| Formula | Space group | Case | Method | Remark | Result |
|---|---|---|---|---|---|
| RhY$_3$ | Pnma | (010) surface | r2SCAN | - | E$_{vac}$ − E$_F$ 2.86 eV |
| AlY$_6$Si$_2$ | P-62m | - | r2SCAN | - | shear modulus of elasticity 40 GPa; E 99 GPa |
| Li$_3$Bi$_2$B$_3$O$_9$ | P2$_1$/c | - | r2SCANh | - | volume 10.8 Å3/atom |
| Y4Sb3Te | Pmmm | - | r2SCAN+rVV10 | - | shear modulus of elasticity 42 GPa; E 104 GPa |
| RhFe$_4$Ge | P4/mmm | - | r2SCAN+DMFT at 600 K with a fixed double counting, paramagnetic, with an assumed rate for phonons | - | ρ$_{DMFT}$(600 K) 122 micro-ohm cm; paramagnetic DMFT Seebeck coefficient at 600 K 5 μV/K |
| Si$_3$C | P-4m2 | - | Meep, on r2SCAN | - | polarization extinction ratio (PER) of the wire grid at 365 nm 23.8 dB; pass-axis transmittance of the wire grid at 365 nm 60 % |
| Sc$_4$GeTe$_4$ | C2/m | - | r2SCAN+D4 | - | volume 26.6 Å3/atom |
| Lu$_3$P$_2$Se | P-3m1 | - | linear response in r2SCAN | - | dimensionless e-ph coupling constant 0.17 |
| SnK$_2$P$_2$S$_6$ | P-3 | - | evGW0 from r2SCAN | - | minimum direct band gap (evGW0) 1.86 eV |
| Ga$_3$InO$_6$ | R3 | temperature: 300 | r2SCAN | - | κ$_{ph}$ ∥ c (300 K, BTE, r2SCAN) 9.64 W/(m·K) |
| Cr$_3$Mo | Cmcm | (110) surface, no spin | LDA | - | γ$_{surf}$ 3.45 J/m² |
| Ti$_8$ON$_7$ | Fm-3m | - | r2SCAN | - | incompressibility 284 GPa |
| TlTeI$_3$ | P1 | - | HSE06 | - | calculated VBM–CBM gap 2.27 eV |
| Ni$_3$Mn$_2$La | P6/mmm | (30-31) surface | r2SCAN | - | E$_{vac}$ − E$_F$ 3.51 eV |
| sodium hexafluorozirconate | P2$_1$/c | - | PBE0 | - | low-frequency dielectric constant 8.4 |
| Fe$_3$Mn$_{13}$ | Amm2 | - | r2SCAN+DMFT at 600 K with a fixed double counting | - | change in resistivity ρ on lowering the assumed scattering rate from Γ to Γ/10 4 %; paramagnetic PF (DMFT, 600 K) 0.1 μW/(cm K²); DMFT electronic thermal conductivity κ$_e$ at 600 K 13.3 W/(m·K) |
| Ta$_2$FeBa$_3$O$_9$ | P-3m1 | (0001) surface | r2SCAN | may be polar | γ$_{surf}$ 1.38 J/m² |
| CaBa$_2$O$_3$ | P-3m1 | - | TASK | - | calculated VBM–CBM gap 3.69 eV |
| Zn$_2$CdMg$_2$S$_5$ | I-4m2 | (101) surface | r2SCAN+rVV10 | - | γ$_{surf}$ 0.78 J/m² |
| WCoB | Pnma | - | PBEsol | - | ω$_{log}$ 28.6 meV; product λ⟨ω²⟩ of EPC constant and mean square phonon frequency 156 meV² |
| In$_5$CuS$_8$ | F-43m | bands: hse06, direction: fastest, kelvin: 300, field: 100, length: 50, mass: 0.19, screening: 0.084 | ensemble Monte Carlo (on r2SCAN's valleys corrected by HSE06, with an input set by hand) | with an input chosen by hand | peak electron drift velocity 1.54 10⁷ cm/s; electric field to reach 90% of the maximum electron drift velocity 73 kV/cm; field strength at which the electron drift velocity v$_d$ peaks 100 kV/cm; electron drift velocity reduction from E$_{peak}$ to 2E_peak 26 %; electron drift velocity under an applied field of 100 kV/cm 1.54 10⁷ cm/s; electron ⟨E⟩ at 100 kV/cm 0.260 eV |
| Ag$_3$RuSc$_2$ | P4/mmm | - | r2SCAN | - | formation energy -0.36 eV/atom |
| tetragonal BaCaTi2O6 | I4mm | - | HSE06 | - | optical permittivity ε$_{opt}$ 4.60; lowest optical phonon frequency ω$_{opt}$(Γ) -58 cm-1; wavenumber of the highest vibrational mode at the Brillouin zone center with TO–LO splitting 845 cm-1 |
| AlZr$_8$ | I4/mmm | (001) surface | r2SCAN | - | E$_{vac}$ − E$_F$ 3.69 eV |
| Zn$_2$La$_4$O | I4/mmm | (001) surface | r2SCAN+rVV10 | - | γ$_{surf}$ 0.90 J/m² |
| MgBaO$_2$ | P3$_1$21 | - | HSE06 | - | net magnetization 0.00 μB per atom |
| Ti5Ru | P4/mmm | - | r2SCAN | - | intermediate principal plasma energy normalized to the largest 1; flat-surface solar absorptance 42 %; visible light transmission (VLT) at 10 nm film thickness 19 %; plasmonic quality factor −ε$_1$/ε$_2$ at 633 nm 0.00; reflectance R at λ = 633 nm 51 %; variation of reflectance R with polarisation at 633 nm 4 points |
| ZnAg$_2$SiO$_4$ | Pc | - | an optimally tuned hybrid (PBE-based, with a spin-orbit correction) | - | calculated lowest direct band gap minus fundamental band gap from the optimally tuned hybrid 0.08 eV |
| chalcopyrite silver aluminum telluride | - | - | DD-RSH-CAM with spin-orbit coupling | - | calculated energy by which the lowest direct gap exceeds the band gap with the DD-RSH-CAM functional 0.00 eV |
| Al$_3$RhCa$_2$ | P6$_3$/mmc | (10-12) surface | r2SCAN | - | E$_{vac}$ − E$_F$ 3.04 eV |
| Ca2Ni3O8 | C2/m | - | r2SCAN | - | volume 11.1 Å3/atom |
| Zr$_5$As$_2$Te$_4$ | R-3m | (0001) surface | r2SCAN+D4 | - | γ$_{surf}$ 0.14 J/m² |